DFT results

[DFT-HSE06] oxygen vacancy near the a-Al2O3/a-SiO2 interface, 5.2 angstroms inside the Al2O3 (amorphous) from interface 1 (remark: one site in one model; a metastable level; the glass itself may hold the carrier; includes a wider rearrangement of the stack; the carrier is trapped on other atoms nearby; a lower structure may be missing; this method missed its lab check): Et − Ev (+2/+1), a-Al2O3 = 4.83 eV
[DFT-HSE06] substitutional Ga on the As site near the interface of Al2O3 on cation-terminated In0.5Ga0.5As(001), 7.9 Å in from the Al2O3-covered, cation-terminated bottom (001) surface of In0.5Ga0.5As, interface 2, site coordinated to 2 Ga and 2 In (remark: one site in one model; one charge is only metastable; this method missed its lab check): Et − Ev (-1/-2), a-Al2O3 = 2.64 eV, trap depth below the conduction band of amorphous Al2O3, -1/-2 transition = 2.79 eV
[HSE06+D3(BJ)] O vacancy near the interface of amorphous Al2O3 on one-layer MoS2, distance to interface 1 = 3.7 Å, in a-Al2O3, Al coordination number 3 (remark: one site in one model; one charge is only metastable; includes a wider rearrangement of the stack; the defect moves or rebonds away from this site; not converged with the cell's size; a lower structure may be missing; this method missed its lab check): Et − Ev (+2/0), a-Al2O3 = 3.86 eV, trap depth below the conduction band of amorphous Al2O3, +2/0 transition = 1.58 eV
[DFT-HSE06] substitutional N on an O site near the amorphous Al2O3/amorphous InGaZnO4 interface, distance to interface 2 = 2.6 Å, in a-Al2O3, Al coordination number 2 (remark: one site in one model; includes a wider rearrangement of the stack; not converged with the cell's size; an unsure charge correction; its depth differs with its charge; this method missed its lab check): Et − Ev (+4/+1), a-Al2O3 = 1.35 eV, trap depth below the conduction band of amorphous Al2O3, +4/+1 transition = 4.09 eV